Simulation summary

Fe3Co2Mn in Cmmm | DFT (PBE) | magnetic moment: 2.17 μB/atom
SrPbRu2O6 in I-42m, +2.4% biaxial strain in the (100) plane | vdW-DF-cx | magnetic moment: 0.32 μB/atom
RuCoNi2Al5 in Pmm2 | RPBE | magnetic moment: 0.22 μB/atom
La2NiSnO6 in P21/c, FM state | PBE0 | magnetic moment: 0.20 μB/atom
Mn3Co6Ga2Sn in P-3m1 | RPBE | magnetic moment: 1.11 μB/atom
NaMnS2O8 in P321 | PBE+U | magnetic moment: 0.33 μB/atom
tetragonal BiFeO3, -0.8% isotropic strain within the (001) plane | mBJ | magnetic moment: 0.00 μB/atom [observed: BiFeO3 (perovskite): saturation moment per atom = 0.01 μB (in a saturating field, 5 K, weak ferromagnetism of canted antiferromagnet, epitaxial film, SQUID magnetometry)]
rutile NiF2 in P42/mnm, +2.4% biaxial strain in the (001) plane | DFT (PBEsol) | magnetic moment: 0.00 μB/atom
V7Cr3Si6 in P-62m | DFT (PBE) | magnetic moment: 0.05 μB/atom
Fe3Ag in Pm-3m | DFT-LDA | magnetic moment: 1.70 μB/atom
Fe4RhCo3 in P4/mmm | optB86b-vdW | magnetic moment: 2.16 μB/atom
antiperovskite Fe3GaC, FM state | DFT-LDA | magnetic moment: 0.63 μB/atom
VSn3S7Se in P3m1 | DFT (PBEsol) | magnetic moment: 0.09 μB/atom
Fe2GaB2 in Cmmm | DFT (PBE) | magnetic moment: 0.55 μB/atom
WMn in Cmmm | DFT (r2SCAN) | magnetic moment: 0.82 μB/atom
MnHgSSe in R3m | PW91 (remark: not the ground state) | magnetic moment: 1.25 μB/atom
CoGa2O4 in Fd-3m | TASK | magnetic moment: 0.00 μB/atom
VC in P-6m2 | DFT (PBE) | magnetic moment: 0.29 μB/atom
Co2Cu3Al3 in P-6m2, in the Rh2Cu3Al3 lattice | DFT (PBEsol) | magnetic moment: 0.08 μB/atom
B2 CoSi | DFT (r2SCAN) | magnetic moment: 0.47 μB/atom
FePS3 in C2/m, +1.5% biaxial strain in the (001) plane | HSEsol | magnetic moment: 0.80 μB/atom
V4FeSi in P4/mcc | DFT (PBE) | magnetic moment: 0.00 μB/atom
Co3Cu3Al2 in Fmmm | DFT (PBEsol) | magnetic moment: 0.28 μB/atom
CsGdZnSe3 in Cmcm | PBE+U | magnetic moment: 0.00 μB/atom